First-principles data

## CuPt-ordered InSb0.5As0.5
Meep, on r2SCAN+rVV10 results
contrast of the mask's dense lines: 92.0 %
mask's difference in best focus between two pitches: 14.2 nm

## tetragonal La4310
Meep, on r2SCAN results
contrast of the mask's dense lines: 100 %
mask's difference in best focus between two pitches: 12.3 nm

## tetragonal AgPd2Mn (space group I4/mmm)
Meep, on r2SCAN results
contrast of the mask's dense lines: 94.9 %
mask's difference in best focus between two pitches: 13.3 nm

## tetragonal Pd3CoSc4 (space group P4/mmm)
Meep, on r2SCAN results
contrast of the mask's dense lines: 92.6 %
mask's difference in best focus between two pitches: 10.6 nm

## MoRu2 (space group C2/m)
Meep, on r2SCAN results
contrast of the mask's dense lines: 90.7 %
mask's difference in best focus between two pitches: 14.7 nm

## tetragonal Bi4CuPr2 (space group P-4m2)
Meep, on r2SCAN results
contrast of the mask's dense lines: 93.2 %
mask's difference in best focus between two pitches: 10.1 nm

## hexagonal NiMnAs (space group P-62m)
Meep, on r2SCAN results
contrast of the mask's dense lines: 96.9 %
mask's difference in best focus between two pitches: 5.5 nm

## D022 VAl3 (space group I4/mmm)
Meep, on r2SCAN results
contrast of the mask's dense lines: 90.6 %
mask's difference in best focus between two pitches: 13.0 nm

## orthorhombic AlCo2La2C (space group Immm)
Meep, on r2SCAN results
contrast of the mask's dense lines: 94.5 %
mask's difference in best focus between two pitches: 8.7 nm

## Ti2MoZn (space group P4/mmm)
Meep, on r2SCAN+rVV10 results
contrast of the mask's dense lines: 91.6 %
mask's difference in best focus between two pitches: 11.3 nm

## monoclinic ZrTm4N5 (space group C2/m)
Meep, on r2SCAN results
contrast of the mask's dense lines: 99.9 %
mask's difference in best focus between two pitches: 13.0 nm

## orthorhombic GaPd2Pr (space group Pnma)
Meep, on r2SCAN results
contrast of the mask's dense lines: 94.5 %
mask's difference in best focus between two pitches: 9.9 nm